| Compound | Space group | System | Theory | Remark | Specific surface energy [J/m^2] |
|---|---|---|---|---|---|
| orthorhombic Ta₂NbGe₆ | C222, orthorhombic | (001) slab, 13.6 Å thick | PET-OMAD-S (machine-learned potential) | - | 1.76 |
| orthorhombic Rh₂CdPb₃ | Fmm2, orthorhombic | (110) slab, 10.0 Å thick | MACE-MPA-0 (machine-learned potential) | - | 0.65 |
| trigonal TaNbN | P3m1, trigonal | (112̄0) slab, 4.6 Å thick | PET-MAD-S 1.6 (machine-learned potential) | - | 2.88 |
| tetragonal LaCu₂Si₂ | I4/mmm, tetragonal | (100) slab, 8.2 Å thick | PBE | doubtful: it includes the strain energy of another functional's geometry | 1.42 |
| orthorhombic IrNiGaBi | Pmn2₁, orthorhombic | (100) slab, 5.9 Å thick | PET-OMat-S (machine-learned potential) | - | 0.94 |
| Be3ZnS2Se2 | R3m | (11-20) surface, 3.6 Å film | PBE+U | doubtful: it includes the strain energy of another functional's geometry | 0.23 |
| Sn2SeTe | R-3m | (11-20) surface, 4.3 Å film | SevenNet-0 (machine-learned potential) | - | 0.12 |
| trigonal Pb₃SSeTe | P3m1, trigonal | (112̄0) slab, 6.5 Å thick | PBEsol | - | 0.49 |